First-principles data

Compound, Space group, System, Functional, Remark, Result
Cu4Zn2Si2Se5S3, P1, +4.5% shear deformation between [001] and [100], evGW0@PBEsol, -, calculated E_gap 1.78 eV
n = 3 Ruddlesden–Popper Sr4Ti3O10, -, (110)-plane biaxial strain: +1.6%, MACE-MPA-0 (machine-learned potential), -, ΔE vs. the undeformed cell 5.853 meV atom⁻¹; mean biaxial stress (tension positive) 4.381 GPa
NbNS, Immm, -, PET-MAD-S 1.6 (machine-learned potential), without LO-TO splitting, highest phonon wavenumber at q = 0 (without LO–TO splitting) 859 cm^-1
SeO2, C2/c, -, AFQMC, -, cohesive energy 3.275 eV atom⁻¹
YAlWO6, P312, -, HISS, -, calculated E_gap 5.31 eV
InGa3Sb2As2, R3m, -, PBEsol, -, C33 112.5 GPa; C44 27.45 GPa; ν_VRH 0.265; empirically estimated Vickers hardness 4.684 GPa; aggregate compressional wave velocity V_P 4.195 km s⁻¹; polycrystalline shear wave velocity 2.371 km s⁻¹
In6As5N, P31m, -0.5% biaxial strain in the (10-10) plane, PBEsol, without LO-TO splitting, highest phonon wavenumber at q = 0 (without LO–TO splitting) 484 cm^-1
ScGaAlN3, Imm2, under an applied pressure of 5 GPa, r2SCAN, -, volume per atom 9.5 A^3/atom
Hf2Te, I4/mmm, -, PBEsol, -, electron-phonon resistivity at 300 K 31.0 μΩ·cm
RhZn, Pm-3m, -, LDA, -, volume per atom 12.8 A^3/atom
MgLa2YN, P4/mmm, on the lattice of MgLa2InN, HSE06, -, calculated E_gap 0.00 eV
WTaAl6, C2/m, -, PET-OMAD-S (machine-learned potential), without LO-TO splitting, highest phonon wavenumber at q = 0 (without LO–TO splitting) 360 cm^-1
PdIn2SnBi, P3m1, -, revTPSS, doubtful: it includes the strain energy of another functional's geometry, ΔE_f -0.11 eV atom⁻¹
Zr2Ge, I4/mcm, -, optB86b-vdW, -, volume per atom 19.9 A^3/atom
Na2Be2AsP, Imma, -, PBEsol, -, ΔE_f -0.42 eV atom⁻¹
AlB2-type MgB2, -, +4.5% shear deformation between [1-100] and [11-20], r2SCAN, -, electronic density of states near the Fermi level (within about 0.2 eV) 0.214 states/eV per atom; average Fermi velocity 8.771 10⁵ m/s; ΔE vs. the undeformed cell 11.55 meV atom⁻¹; τ 8.521 GPa